Computed values

According to HSEsol, ZnHgTi2O6 (space group R3) (+2.4% uniaxial strain along [0001], other dimensions held) has a computed band gap of 3.74 eV.

At the DFT-r2SCAN level, ZnIr₂Zr (space group Fm3̄m) (fixed ZrCu₂Zn cell) (remark: doubtful) shows an electron-phonon coupling constant λ of 0.038 and an electrons' mean free path at 300 K of 73.61 nm.

According to DFT-PBEsol, AgRbSeTe₂ (space group C2/c) (remark: without LO-TO splitting) has a highest zone-center phonon frequency of 162 cm⁻¹.

According to vdW-DF3-opt2, AlBiF₆ (space group R3̄) (pressure: 12 GPa) has a volume of 11.3 Å³ per atom.

At the DFT-PBEsol level, Al₃Cu₄ (space group Immm) shows a volume of 12.8 Å³ per atom.

According to DFT-r2SCAN, ordered AlP₀.₂₅As₀.₇₅ (space group P4̄m2) has a computed band gap of 1.68 eV.

At the DFT (LDA) level, Cu₄PtTa (space group F4̄3m) shows a density of states within about 0.2 eV of the Fermi level of 0.546 states/eV per atom.

According to DFT-r2SCAN, SnY₂CaO₆ (space group R3) has a lattice constant a of 5.678 Å, a lattice constant c of 14.92 Å, a density of 5.174 g/cm³ and a mean distance to the nearest neighbour of 2.137 Å.

According to r²SCAN+SOC, Ca2AgAl7 (space group P-4m2) has a density of states within about 0.2 eV of the Fermi level of 0.177 states/eV per atom.

According to DFT (LDA), MgPbSSe (space group R3m) has a volume of 22.2 Å³ per atom.

At the MACE-MPA-0 (machine-learned potential) level, ordered Sn₀.₂Ge₀.₁Si₀.₇ (space group R3m) shows an elastic constant C44 of 29.79 GPa, a Poisson's ratio (Hill average) of 0.305, a Vickers hardness (empirical estimate) of 5.085 GPa, a longitudinal speed of sound in a polycrystal of 5.792 km/s, a transverse speed of sound in a polycrystal of 3.069 km/s and an elastic Debye temperature of 356.4 K.

According to r²SCAN+rVV10, ordered Zr₁.₅Ti₀.₅ZnN (space group Pm) has a volume of 15.1 Å³ per atom.

At the DFT-PBEsol level, BaSrZn2O2S2 (space group P3m1) shows a lowest optical phonon at the zone centre (negative if imaginary) of 54.73 cm⁻¹, a mean electronic relative permittivity of 5.034, a long-wavelength refractive index (mean over directions) of 2.244 and a birefringence (extraordinary less ordinary index) of -0.221.

At the DFT-HSE06 level, CdCa₂SO₆ (space group R3̄) shows a mean electron effective mass of 0.45 electron masses.

According to DFT (LDA), AlGa₂Y₄ (space group R3̄m) has a volume of 23.6 Å³ per atom.

At the DFT-HSE06 level, MnCuZn6 (space group P4/mmm) (+2% biaxial strain in the (001) plane) shows a net magnetic moment of 0.48 μB per atom.